{"compound": "initially bare Nb(110), after adsorbing 3.3 F per nm²", "system": "0.92 nm² cell", "method": "r2SCAN+rVV10", "remark": "from a provisional projection", "mean F-Nb ICOHP (added F bonded to 3 Nb) [eV]": -2.11, "mean F-Nb bond order ICOBI (added F bonded to 3 Nb)": 0.22}